Simulation summary

Y2Ag7O2Br7Cl2 [No. 129] by r²SCAN -> net moment 0.00 μB per atom
Rb2Mo3O10 [C2/c] by r²SCAN -> net moment 0.00 μB per atom
BiSbO3 [R3c] by HSE -> net moment 0.00 μB per atom
CaAgTiNbO6 [No. 146] by r²SCAN -> net moment 0.00 μB per atom
Hf4NbTe2 [No. 139] by r²SCAN+rVV10 -> net moment 0.00 μB per atom
Te3Se3 [No. 146] by HSEsol -> net moment 0.00 μB per atom
Ni3Sb [No. 221] by r²SCAN (remark: the magnetic order is undecided) -> net moment 0.10 μB per atom
Ba3Ir3Al2 [No. 189] by vdW-DF3-opt2 -> net moment 0.00 μB per atom